Calculated properties

r2SCANh gives Cd7Be8SrSi16As32 (I-4) an E_form of -0.22 eV atom⁻¹. r2SCAN predicts that Nb4ZrCu8Y3Sr8O32 (Cm) has an E_form of -2.62 eV atom⁻¹.